Simulation summary

Compound	Symmetry	Case	Functional	Remark	Result
LaZrPd2	P4/mmm	(110) surface, 4.7 Å film	r2SCAN	-	average nearest-neighbour interatomic distance 2.730 Å; distance between the top and bottom atomic planes of the slab 2.829 Å; shortest interatomic distance 2.597 Å
TbH2O2Cl	P21/m	-	PBEsol	not the ground state	enthalpy of formation -2.13 eV/atom
CoFe<sub>5</sub>Rh<sub>2</sub>	I4/mmm, #139	-	HSE06	-	near-Fermi-level density of states (DOS, window half-width ≈ 0.4 eV) 0.175 states/eV per atom; spin polarization near the Fermi level -3.95 %; largest on-site spin moment 3.372 μB
Hf3PtAl3Ge2	P-62m	(10-10) surface, 17.6 Å film	r²SCAN+SOC	-	near-Fermi-level density of states (DOS, window half-width ≈ 0.2 eV) 0.486 states/eV per atom
ordered GaTe<sub>0.5</sub>Se<sub>0.5</sub>	Pnma, #62	-	LDA	-	mean atomic volume 27.0 A^3/atom
NiPdSb<sub>4</sub>	P2<sub>1</sub>/c, #14	-	GAM	-	near-Fermi-level density of states (DOS, window half-width ≈ 0.4 eV) 0.496 states/eV per atom
Al<sub>5</sub>AsNPSb<sub>2</sub>	Cm, #8	-	PBEsol	doubtful: the cell and its end members may not have kept one structure	formation energy referenced to the Imm2 phases of Al<sub>5</sub>P<sub>2</sub>AsSb<sub>2</sub> and Al<sub>5</sub>N<sub>2</sub>AsSb<sub>2</sub> 66.48 meV/atom
Ni<sub>2</sub>Ti (10-10) surface	P6<sub>3</sub>/mmc, #194	4.1 Å thick layer	r²SCAN+rVV10	-	surface energy σ 2.59 J m-2
tungsten ditelluride	P-6m2, #187	2D sheet, 1 ML	r2SCAN	-	CBM depth below vacuum 3.66 eV
BaCoTe2O8	C2/m	-	r²SCAN+rVV10	-	electron band mass 0.51 mₑ
N<sub>5</sub>Nb<sub>4</sub>	I4/m, #87	-	r²SCAN+rVV10	-	near-Fermi-level density of states (DOS, window half-width ≈ 0.4 eV) 0.221 states/eV per atom
chalcopyrite ZnSiP2	I-42d	Ru substituting for Zn, 6.25% Ru	PBEsol+SOC	-	total magnetization of the cell 1.996 μB; largest on-site spin moment 0.778 μB; maximum absolute local orbital moment 0.016 μB
Sr4O3	P-43m	-	AM05	-	Hill-averaged shear modulus G<sub>H</sub> 12.89 GPa; E<sub>VRH</sub> 35.45 GPa; stiffness matrix element C11 53.82 GPa; stiffness matrix element C12 44.15 GPa; stiffness matrix element C44 24.23 GPa; Hill-averaged Poisson ratio 0.375
NaSe<sub>8</sub>Ti<sub>5</sub>	C2/m, #12	neutral V<sub>Se</sub> (site 4 of 4), 28-atom supercell, elemental reference states	PET-OMAD-S (machine-learned potential)	-	energy of formation 2.79 eV
MgZn5O6	P-4m2	neutral O interstitial, 48-atom cell, from the pure elements	MACE-MPA-0 (machine-learned potential)	-	energy of formation 1.56 eV
H<sub>4</sub>KNa<sub>3</sub>S<sub>4</sub>	P1, #1	-	TASK	-	median optical excitation energy 10.74 eV